Relaxed structures from a DFT study of COOH adsorbed on Mo(110) precovered with 2.3 (EtCp) per nm²

They can include metastable forms and reference structures, such as a clean host or a free molecule. Learned potentials proposed many of the starting structures, and made any amorphous part.

A slab (C29H37Mo100O2), relaxed in rev-vdW-DF2 with the first 50 atoms held:
168
Lattice="13.6343 0 0 -4.5448 12.8545 0 0 0 25" pbc="T T F"
Mo 0 0 6
Mo 2.727 0 6
Mo 5.454 0 6
Mo 8.181 0 6
Mo 10.907 0 6
Mo -0.909 2.571 6
Mo 1.818 2.571 6
Mo 4.545 2.571 6
Mo 7.272 2.571 6
Mo 9.998 2.571 6
Mo -1.818 5.142 6
Mo 0.909 5.142 6
Mo 3.636 5.142 6
Mo 6.363 5.142 6
Mo 9.089 5.142 6
Mo -2.727 7.713 6
Mo 0 7.713 6
Mo 2.727 7.713 6
Mo 5.454 7.713 6
Mo 8.181 7.713 6
Mo -3.636 10.284 6
Mo -0.909 10.284 6
Mo 1.818 10.284 6
Mo 4.545 10.284 6
Mo 7.272 10.284 6
Mo 0.909 1.286 8.226
Mo 3.636 1.286 8.226
Mo 6.363 1.286 8.226
Mo 9.089 1.286 8.226
Mo 11.816 1.286 8.226
Mo 0 3.856 8.226
Mo 2.727 3.856 8.226
Mo 5.454 3.856 8.226
Mo 8.181 3.856 8.226
Mo 10.907 3.856 8.226
Mo -0.909 6.427 8.226
Mo 1.818 6.427 8.226
Mo 4.545 6.427 8.226
Mo 7.272 6.427 8.226
Mo 9.999 6.427 8.226
Mo -1.818 8.998 8.226
Mo 0.909 8.998 8.226
Mo 3.636 8.998 8.226
Mo 6.363 8.998 8.226
Mo 9.089 8.998 8.226
Mo -2.727 11.569 8.226
Mo 0 11.569 8.226
Mo 2.727 11.569 8.226
Mo 5.454 11.569 8.226
Mo 8.181 11.569 8.226
Mo -0.899 2.559 10.399
Mo 7.293 2.576 10.433
Mo 0.895 5.113 10.439
Mo 6.36 5.124 10.435
Mo -2.713 7.722 10.444
Mo 2.713 7.687 10.378
Mo 8.208 7.722 10.444
Mo -0.908 10.283 10.438
Mo 7.24 10.279 10.446
Mo 6.378 12.83 10.442
Mo 5.473 0.021 10.45
Mo 13.627 0.01 10.467
Mo 1.841 2.548 10.458
Mo 4.537 2.591 10.462
Mo 10.014 2.557 10.476
Mo 9.075 5.147 10.461
Mo 11.787 5.146 10.46
Mo 3.614 5.156 10.47
Mo 0.026 7.7 10.472
Mo 5.457 7.709 10.472
Mo 1.815 10.286 10.497
Mo 4.523 10.295 10.471
Mo 9.985 10.311 10.457
Mo -1.798 12.838 10.473
Mo 3.656 12.849 10.488
Mo 5.436 3.893 12.539
Mo -1.786 8.983 12.526
Mo 0.927 9.006 12.549
Mo 0.927 1.222 12.587
Mo 6.371 1.275 12.615
Mo 9.114 1.311 12.575
Mo 0.018 3.872 12.561
Mo 8.218 3.873 12.591
Mo 10.919 3.869 12.575
Mo 4.544 6.438 12.569
Mo 9.05 8.939 12.638
Mo 3.672 8.972 12.607
Mo 6.393 8.973 12.595
Mo -2.72 11.505 12.565
Mo 3.677 1.31 12.709
Mo 11.845 1.36 12.665
Mo 2.665 3.846 12.723
Mo -0.875 6.39 12.691
Mo 7.236 6.394 12.663
Mo 1.848 6.47 12.733
Mo 8.198 11.499 12.735
Mo -0.02 11.55 12.742
Mo 10.061 6.457 12.78
Mo 5.532 11.571 12.755
Mo 2.693 11.668 12.816
C 4.288 9.947 14.356
O 4.111 11.281 14.396
C 13.072 0.557 14.522
C 10.738 0.309 14.571
C 5.251 1.091 14.645
C 1.054 4.117 14.618
C -0.188 4.978 14.592
C 7.803 7.944 14.564
C 4.059 0.208 14.733
C 6.446 0.176 14.681
C 2.2 5.054 14.742
C 8.421 5.672 14.66
C 0.281 6.381 14.694
C 9.322 7.849 14.651
C 6.823 11.786 14.685
C 11.812 1.312 14.791
C 7.267 6.572 14.799
C 1.363 11.644 14.771
C 8.286 11.967 14.808
H 0.394 1 14.884
C 1.718 6.418 14.945
C 9.68 6.425 14.877
H 8.345 4.629 15.006
H -2.728 10.693 15.032
C -0.084 11.68 14.957
H 9.782 0.491 15.084
H 3.105 0.571 15.136
H 10.508 3.802 15.124
H -0.349 7.165 15.137
H 7.303 8.761 15.107
H 5.285 2.004 15.245
H 1.043 3.216 15.24
H 5.712 4.261 15.21
H -1.05 4.669 15.186
H 3.144 4.747 15.206
H 9.892 8.603 15.203
H 7.294 0.455 15.315
H 5.196 6.726 15.316
H 1.919 10.851 15.279
H 6.372 11.026 15.324
H 4.825 8.562 15.531
H 10.408 6.126 15.635
O 4.743 9.536 15.585
H 8.851 11.431 15.572
H 2.089 8.406 15.68
H -0.485 9.702 15.668
C 6.13 6.322 15.764
H 3.399 7.256 15.941
C -0.752 10.741 15.934
C 11.746 2.235 15.985
H 9.588 2.585 16.027
H -0.964 2.832 16.029
C 10.532 3.152 16.022
C 2.304 7.361 15.96
C -2.261 10.886 16.023
C 5.888 4.861 16.125
H -2.557 11.895 16.348
H 6.751 4.424 16.65
H 6.311 6.894 16.698
H -2.693 10.166 16.736
H 5.008 4.758 16.776
H 11.752 1.606 16.9
H 10.544 3.803 16.911
H -0.315 10.927 16.937
C 1.799 7.074 17.382
H 0.709 7.209 17.45
H 2.027 6.038 17.679
H 2.271 7.752 18.109

A slab (C29H37Mo100O2), relaxed in rev-vdW-DF2 with the first 50 atoms held:
168
Lattice="13.6343 0 0 -4.5448 12.8545 0 0 0 25" pbc="T T F"
Mo 0 0 6
Mo 2.727 0 6
Mo 5.454 0 6
Mo 8.181 0 6
Mo 10.907 0 6
Mo -0.909 2.571 6
Mo 1.818 2.571 6
Mo 4.545 2.571 6
Mo 7.272 2.571 6
Mo 9.998 2.571 6
Mo -1.818 5.142 6
Mo 0.909 5.142 6
Mo 3.636 5.142 6
Mo 6.363 5.142 6
Mo 9.089 5.142 6
Mo -2.727 7.713 6
Mo 0 7.713 6
Mo 2.727 7.713 6
Mo 5.454 7.713 6
Mo 8.181 7.713 6
Mo -3.636 10.284 6
Mo -0.909 10.284 6
Mo 1.818 10.284 6
Mo 4.545 10.284 6
Mo 7.272 10.284 6
Mo 0.909 1.286 8.226
Mo 3.636 1.286 8.226
Mo 6.363 1.286 8.226
Mo 9.089 1.286 8.226
Mo 11.816 1.286 8.226
Mo 0 3.856 8.226
Mo 2.727 3.856 8.226
Mo 5.454 3.856 8.226
Mo 8.181 3.856 8.226
Mo 10.907 3.856 8.226
Mo -0.909 6.427 8.226
Mo 1.818 6.427 8.226
Mo 4.545 6.427 8.226
Mo 7.272 6.427 8.226
Mo 9.999 6.427 8.226
Mo -1.818 8.998 8.226
Mo 0.909 8.998 8.226
Mo 3.636 8.998 8.226
Mo 6.363 8.998 8.226
Mo 9.089 8.998 8.226
Mo -2.727 11.569 8.226
Mo 0 11.569 8.226
Mo 2.727 11.569 8.226
Mo 5.454 11.569 8.226
Mo 8.181 11.569 8.226
Mo 5.471 0.019 10.442
Mo 4.519 2.568 10.436
Mo 7.265 2.601 10.441
Mo 9.997 2.568 10.441
Mo 3.65 5.119 10.444
Mo -1.806 5.16 10.444
Mo 0.018 7.717 10.425
Mo 5.464 7.709 10.397
Mo -0.916 10.275 10.441
Mo 7.255 10.263 10.442
Mo 9.08 12.835 10.381
Mo 8.202 0.002 10.451
Mo 1.814 2.571 10.489
Mo 12.724 2.569 10.497
Mo 0.926 5.13 10.485
Mo 9.108 5.13 10.47
Mo 6.353 5.159 10.467
Mo -2.736 7.735 10.457
Mo 2.745 7.695 10.463
Mo 8.197 7.692 10.461
Mo 1.801 10.293 10.454
Mo 4.521 10.288 10.455
Mo 9.971 10.295 10.473
Mo -1.816 12.836 10.475
Mo 6.387 12.841 10.474
Mo 9.113 1.269 12.537
Mo 11.828 1.292 12.547
Mo -1.83 9.009 12.535
Mo 0.913 8.958 12.538
Mo -2.744 11.583 12.547
Mo 6.34 1.249 12.603
Mo 0.95 1.279 12.624
Mo 8.174 3.804 12.565
Mo -0.916 6.406 12.617
Mo 1.839 6.447 12.57
Mo 7.274 6.373 12.589
Mo 3.609 9.033 12.569
Mo 6.372 9.04 12.57
Mo 3.688 1.213 12.702
Mo 5.459 3.812 12.675
Mo 10.877 3.837 12.733
Mo 2.806 3.863 12.74
Mo 10.024 6.448 12.706
Mo 4.577 6.544 12.663
Mo 9.037 8.973 12.706
Mo -0.006 11.509 12.701
Mo 5.469 11.539 12.707
Mo 2.737 11.594 12.702
Mo 8.211 11.605 12.708
Mo -0.046 3.962 12.81
C 1.492 2.273 14.402
O 1.378 3.622 14.388
C 6.48 0.118 14.627
C 5.207 0.926 14.641
C 4.121 4.143 14.642
C 3.461 5.507 14.561
C 5.785 5.826 14.562
C -2.056 6.229 14.643
C 7.423 9.255 14.615
C 6.215 10.161 14.608
C -0.856 5.322 14.683
C 10.389 5.344 14.735
C 8.601 10.148 14.722
C 6.736 11.545 14.721
C 1.51 11.551 14.711
C -0.451 12.804 14.742
C -1.39 3.933 14.768
C 5.583 4.365 14.753
C 4.505 6.533 14.809
C 0.072 11.461 14.916
C 8.174 11.521 14.934
H 8.175 2.874 15.003
C 10.798 3.96 14.951
H 6.718 6.281 14.954
H 2.492 5.659 15.061
H 9.437 5.7 15.145
H 3.184 9.04 15.053
H 2.157 10.782 15.143
H 3.137 0.216 15.193
H 7.314 0.462 15.247
H -2.023 7.153 15.231
H 7.389 8.352 15.235
H 9.549 9.811 15.161
H 5.35 9.879 15.211
H 6.142 12.352 15.168
H 5.184 1.819 15.272
H -0.837 3.134 15.269
H 3.711 3.36 15.285
H -0.012 5.608 15.318
H 6.165 3.802 15.487
H -0.144 9.424 15.549
H -1.654 10.336 15.507
H 13.128 0.642 15.643
O 1.815 1.858 15.671
H 10.443 1.979 15.671
H -3.665 12.424 15.654
C -0.585 10.412 15.778
C 10.14 3.011 15.926
H 2.218 7.839 15.923
C 8.888 12.46 15.86
C 8.625 3.106 15.994
C 4.379 7.479 15.979
C 3.167 8.398 15.959
H 5.301 8.078 16.052
H 1.888 2.664 16.228
H 8.294 4.112 16.294
H 8.209 2.388 16.718
H 3.144 9.058 16.841
H 10.555 3.218 16.933
H 4.35 6.867 16.905
C -0.445 10.722 17.276
C 8.628 12.129 17.337
H -0.918 11.685 17.522
H 0.615 10.783 17.567
H 8.957 11.106 17.576
H 7.555 12.2 17.576
H -0.923 9.94 17.886
H -4.462 12.825 17.993

A slab (C29H37Mo100O2), relaxed in rev-vdW-DF2 with the first 50 atoms held:
168
Lattice="13.6343 0 0 -4.5448 12.8545 0 0 0 25" pbc="T T F"
Mo 0 0 6
Mo 2.727 0 6
Mo 5.454 0 6
Mo 8.181 0 6
Mo 10.907 0 6
Mo -0.909 2.571 6
Mo 1.818 2.571 6
Mo 4.545 2.571 6
Mo 7.272 2.571 6
Mo 9.998 2.571 6
Mo -1.818 5.142 6
Mo 0.909 5.142 6
Mo 3.636 5.142 6
Mo 6.363 5.142 6
Mo 9.089 5.142 6
Mo -2.727 7.713 6
Mo 0 7.713 6
Mo 2.727 7.713 6
Mo 5.454 7.713 6
Mo 8.181 7.713 6
Mo -3.636 10.284 6
Mo -0.909 10.284 6
Mo 1.818 10.284 6
Mo 4.545 10.284 6
Mo 7.272 10.284 6
Mo 0.909 1.286 8.226
Mo 3.636 1.286 8.226
Mo 6.363 1.286 8.226
Mo 9.089 1.286 8.226
Mo 11.816 1.286 8.226
Mo 0 3.856 8.226
Mo 2.727 3.856 8.226
Mo 5.454 3.856 8.226
Mo 8.181 3.856 8.226
Mo 10.907 3.856 8.226
Mo -0.909 6.427 8.226
Mo 1.818 6.427 8.226
Mo 4.545 6.427 8.226
Mo 7.272 6.427 8.226
Mo 9.999 6.427 8.226
Mo -1.818 8.998 8.226
Mo 0.909 8.998 8.226
Mo 3.636 8.998 8.226
Mo 6.363 8.998 8.226
Mo 9.089 8.998 8.226
Mo -2.727 11.569 8.226
Mo 0 11.569 8.226
Mo 2.727 11.569 8.226
Mo 5.454 11.569 8.226
Mo 8.181 11.569 8.226
Mo -0.9 2.559 10.399
Mo 7.292 2.574 10.437
Mo 0.895 5.113 10.439
Mo 6.361 5.123 10.436
Mo -2.712 7.722 10.446
Mo 2.716 7.687 10.378
Mo 8.207 7.721 10.444
Mo -0.908 10.282 10.434
Mo 7.239 10.278 10.445
Mo 6.378 12.829 10.446
Mo 5.473 0.021 10.452
Mo 13.623 0.011 10.463
Mo 1.841 2.55 10.457
Mo 4.539 2.591 10.464
Mo 10.014 2.555 10.477
Mo 9.074 5.146 10.46
Mo 11.787 5.146 10.461
Mo 3.615 5.156 10.47
Mo 0.027 7.7 10.472
Mo 5.458 7.708 10.473
Mo -3.646 10.31 10.453
Mo 1.818 10.284 10.494
Mo 4.525 10.295 10.474
Mo -1.8 12.841 10.465
Mo 3.655 12.848 10.496
Mo 5.439 3.893 12.54
Mo -1.79 8.984 12.527
Mo 0.93 9.006 12.544
Mo -2.724 11.507 12.549
Mo 0.923 1.223 12.584
Mo 6.366 1.266 12.633
Mo 9.111 1.311 12.579
Mo 0.018 3.873 12.563
Mo 8.216 3.87 12.592
Mo 10.921 3.866 12.575
Mo 4.546 6.439 12.568
Mo 9.052 8.939 12.639
Mo 3.677 8.975 12.612
Mo 6.394 8.972 12.597
Mo 3.672 1.312 12.704
Mo 11.846 1.361 12.671
Mo 2.665 3.845 12.722
Mo -0.873 6.389 12.69
Mo 7.24 6.394 12.668
Mo 1.851 6.471 12.732
Mo -0.023 11.549 12.712
Mo 8.204 11.493 12.725
Mo 10.059 6.454 12.782
Mo 5.541 11.574 12.765
Mo 2.696 11.669 12.817
C 4.29 9.954 14.363
O 4.11 11.287 14.404
C 13.093 0.577 14.525
C 10.767 0.293 14.593
C 1.056 4.12 14.618
C -0.184 4.983 14.592
C 7.813 7.947 14.568
C 6.399 0.13 14.695
C 4.012 0.172 14.72
C 5.207 1.051 14.651
C 2.204 5.056 14.741
C 8.445 5.68 14.658
C 0.287 6.386 14.695
C 9.332 7.862 14.655
C 6.869 11.777 14.69
C 11.826 1.309 14.804
C 7.285 6.571 14.801
C 1.309 11.602 14.785
C 8.334 11.979 14.798
H 0.41 1.031 14.886
C 1.724 6.42 14.944
C 9.699 6.44 14.881
C -0.137 11.642 14.928
H 8.377 4.636 15.004
H 3.053 0.521 15.122
H 9.81 0.459 15.108
H 10.516 3.805 15.117
H -0.341 7.169 15.14
H 7.307 8.76 15.112
H 1.044 3.22 15.241
H 5.692 4.274 15.187
H -1.047 4.676 15.187
H 3.147 4.747 15.205
H 9.901 8.623 15.204
H 7.242 0.405 15.337
H 5.238 1.959 15.261
H 1.867 10.794 15.265
H 6.428 11.007 15.326
H 5.231 6.744 15.375
H 4.834 8.569 15.534
H -0.627 9.64 15.521
H -1.993 10.757 15.537
H 10.428 6.143 15.639
O 4.75 9.542 15.59
H 8.922 11.448 15.553
H 2.101 8.408 15.675
C 6.167 6.312 15.787
C -0.917 10.674 15.784
H 3.411 7.256 15.927
C 11.751 2.242 15.989
H 9.591 2.583 16.009
H -0.962 2.843 16.032
C 10.534 3.154 16.015
C 2.317 7.362 15.955
C 5.907 4.845 16.112
H 6.773 4.375 16.6
H 6.382 6.853 16.732
H 5.042 4.741 16.784
H 11.756 1.621 16.909
H 10.534 3.805 16.904
C -0.699 10.915 17.285
C 1.821 7.077 17.38
H 0.732 7.213 17.455
H 0.362 10.795 17.55
H -1.004 11.934 17.568
H 2.051 6.042 17.677
H -1.284 10.203 17.887
H 2.298 7.756 18.103

A slab (C29H37Mo100O2), relaxed in rev-vdW-DF2 with the first 50 atoms held:
168
Lattice="13.6343 0 0 -4.5448 12.8545 0 0 0 25" pbc="T T F"
Mo 0 0 6
Mo 2.727 0 6
Mo 5.454 0 6
Mo 8.181 0 6
Mo 10.907 0 6
Mo -0.909 2.571 6
Mo 1.818 2.571 6
Mo 4.545 2.571 6
Mo 7.272 2.571 6
Mo 9.998 2.571 6
Mo -1.818 5.142 6
Mo 0.909 5.142 6
Mo 3.636 5.142 6
Mo 6.363 5.142 6
Mo 9.089 5.142 6
Mo -2.727 7.713 6
Mo 0 7.713 6
Mo 2.727 7.713 6
Mo 5.454 7.713 6
Mo 8.181 7.713 6
Mo -3.636 10.284 6
Mo -0.909 10.284 6
Mo 1.818 10.284 6
Mo 4.545 10.284 6
Mo 7.272 10.284 6
Mo 0.909 1.286 8.226
Mo 3.636 1.286 8.226
Mo 6.363 1.286 8.226
Mo 9.089 1.286 8.226
Mo 11.816 1.286 8.226
Mo 0 3.856 8.226
Mo 2.727 3.856 8.226
Mo 5.454 3.856 8.226
Mo 8.181 3.856 8.226
Mo 10.907 3.856 8.226
Mo -0.909 6.427 8.226
Mo 1.818 6.427 8.226
Mo 4.545 6.427 8.226
Mo 7.272 6.427 8.226
Mo 9.999 6.427 8.226
Mo -1.818 8.998 8.226
Mo 0.909 8.998 8.226
Mo 3.636 8.998 8.226
Mo 6.363 8.998 8.226
Mo 9.089 8.998 8.226
Mo -2.727 11.569 8.226
Mo 0 11.569 8.226
Mo 2.727 11.569 8.226
Mo 5.454 11.569 8.226
Mo 8.181 11.569 8.226
Mo 13.61 0 10.443
Mo -0.907 2.561 10.447
Mo 1.795 2.569 10.441
Mo 11.821 5.123 10.434
Mo 3.632 5.153 10.412
Mo -2.719 7.691 10.446
Mo -0.875 10.302 10.444
Mo 7.285 10.283 10.426
Mo 3.643 12.852 10.42
Mo 2.708 0.004 10.455
Mo 5.462 0 10.467
Mo 10.888 0.002 10.469
Mo 4.525 2.572 10.458
Mo 7.283 2.554 10.462
Mo 10.008 2.584 10.451
Mo 6.368 5.117 10.453
Mo 9.074 5.149 10.458
Mo 0.91 5.162 10.477
Mo -0.019 7.718 10.457
Mo 2.721 7.713 10.477
Mo 5.448 7.695 10.456
Mo 8.169 7.718 10.463
Mo -3.622 10.277 10.46
Mo 1.85 10.27 10.485
Mo 4.565 10.268 10.492
Mo 5.475 11.547 12.537
Mo 3.629 1.256 12.617
Mo 6.323 1.316 12.565
Mo 5.49 3.824 12.568
Mo 10.863 3.792 12.6
Mo 1.813 6.404 12.587
Mo 4.59 6.455 12.61
Mo 10.043 6.506 12.6
Mo 9.12 9.021 12.574
Mo 2.761 11.536 12.595
Mo -2.746 11.614 12.589
Mo -0.039 11.627 12.586
Mo 8.224 11.596 12.55
Mo 9.031 1.223 12.682
Mo 0.923 1.342 12.652
Mo 11.762 1.3 12.677
Mo -0.003 3.903 12.725
Mo 2.809 3.876 12.653
Mo 8.228 3.872 12.707
Mo -0.947 6.38 12.702
Mo 7.257 6.4 12.693
Mo 0.878 8.92 12.667
Mo 6.436 9.029 12.714
Mo -1.81 9.107 12.68
Mo 3.649 8.952 12.849
O 1.335 10.784 14.068
C 2.278 9.792 14.295
C 2.212 2.325 14.514
C 10.557 8.105 14.491
C 10.947 2.627 14.616
C 9.695 3.476 14.616
C 1.576 4.604 14.551
C 5.723 6.666 14.622
C 11.214 6.726 14.592
C 10.486 1.22 14.693
C 0.698 2.413 14.665
C 8.561 2.522 14.735
C 6.93 7.527 14.713
C 4.531 7.603 14.678
C 2.752 3.711 14.754
C 0.347 3.84 14.836
C -0.978 6.964 14.808
C -0.76 8.424 14.759
C 5.107 8.976 14.789
C -2.04 9.124 14.833
C 9.052 1.171 14.928
H 1.65 5.644 14.927
C 6.549 8.915 14.933
H 2.74 1.514 15.045
H 9.59 8.263 14.993
H 11.115 0.426 15.115
H 5.56 3.463 15.125
H 7.861 7.141 15.148
H 6.35 0.441 15.159
H 7.6 2.821 15.157
H 5.688 5.762 15.235
H 10.748 5.935 15.191
H 0.121 8.861 15.236
H -0.911 11.765 15.238
H 0.156 1.671 15.264
H 11.761 2.938 15.273
H 9.691 4.357 15.27
H 4.604 9.805 15.287
H 4.02 11.968 15.307
H 3.72 7.283 15.35
H -3.228 10.811 15.425
H -0.409 6.345 15.508
H 8.346 9.957 15.52
H -0.391 4.187 15.564
O 2.301 9.62 15.67
H 6.87 10.894 15.66
C 8.416 0.1 15.785
C 7.289 9.884 15.822
C -2.361 10.237 15.81
H 2.906 8.879 15.868
H 4.765 2.16 16.021
C 4.931 3.247 16.014
C 3.622 4.012 15.95
H 3.817 5.098 15.965
C 6.939 0.308 16.089
C -1.224 11.2 16.136
H -0.336 10.679 16.523
H 1.975 12.288 16.605
H 8.973 0.06 16.742
H 6.787 1.195 16.72
H -2.702 9.764 16.755
H 5.511 3.513 16.913
H 3.034 3.798 16.867
H -1.55 11.931 16.892
C 7.191 9.507 17.307
H 7.633 8.515 17.491
H 6.141 9.473 17.637
H 7.723 10.237 17.934
